First-principles data

zinc-blende CuCl (F4̄3m)
functional: r2SCAN
static dielectric constant κ: 7.0
measured: static permittivity = 7.5 (zincblende, clamped)

RbGa₃(SeO₃)₂F₆ (P6₃mc)
functional: r2SCAN
static dielectric constant κ: 8.3

sodium niobium oxide (Na₅NbO₅) (C2/c)
functional: r2SCAN
static dielectric constant κ: 7.5

VAs₂O₇ (P2₁)
functional: r2SCAN+U and HSE06
static dielectric constant κ: 12.7

tetragonal BiOI (P4/nmm)
functional: r2SCAN and r2SCAN+rVV10
static dielectric constant κ: 54.8

thallium mercury palladium chloride (Tl₂Hg₂PdCl₈) (C2/m)
functional: r2SCAN and r2SCAN+rVV10
static dielectric constant κ: 12.1

MnIn2TeO8 (Cmmm)
functional: r2SCAN+U and HSE06
static dielectric constant κ: 15.1

sodium arsenide (NaAs) (P2₁/c)
functional: r2SCAN
static dielectric constant κ: 13.0

TlAgTe (Pnma)
functional: r2SCAN and r2SCAN+rVV10
static dielectric constant κ: 38.0

potassium copper hafnium sulfide (KCuHfS₃) (Cmcm)
functional: r2SCAN
static dielectric constant κ: 27.4

barium strontium sulfide (Ba₃SrS₄) (Cmmm)
functional: r2SCAN and r2SCAN+rVV10
static dielectric constant κ: 12.3

mercury cadmium selenide (HgCd₃Se₄) (Pmn2₁)
functional: r2SCAN and r2SCAN+rVV10
static dielectric constant κ: 12.0

strontium magnesium nitride (SrMg₂N₂) (P3̄m1)
functional: r2SCAN
static dielectric constant κ: 15.9

NaLa(CO₃)₂ (Pmc2₁)
functional: r2SCAN
static dielectric constant κ: 9.2

KZn₂(BO₃)Cl₂ (R32)
functional: r2SCAN
static dielectric constant κ: 5.0

cesium rhenium oxide (Cs₃ReO₅) (Cmcm)
functional: r2SCAN
static dielectric constant κ: 10.2

Ruddlesden-Popper K₃Ni₂F₇
functional: r2SCAN+U and HSE06
static dielectric constant κ: 6.0

strontium calcium telluride (Sr₃Ca₅Te₈) (R3̄m)
functional: r2SCAN and r2SCAN+rVV10
static dielectric constant κ: 11.0

KFeS2 (C2/c)
functional: r2SCAN and HSE06
static dielectric constant κ: 8.3

Ag2Cu2TeO6 (C2/m)
functional: r2SCAN and HSE06
static dielectric constant κ: 9.3

defect chalcopyrite HgGa₂Te₄
functional: r2SCAN and r2SCAN+rVV10
static dielectric constant κ: 13.8

magnesium cadmium zinc oxide (MgCd₂ZnO₄) (Imma)
functional: r2SCAN
static dielectric constant κ: 18.0

copper tin tungsten selenide (Cu₆SnWSe₈) (F4̄3m)
functional: r2SCAN
static dielectric constant κ: 10.6

Mo₂TeSe₃ (P6̄m2)
functional: r2SCAN and r2SCAN+rVV10
static dielectric constant κ: 14.6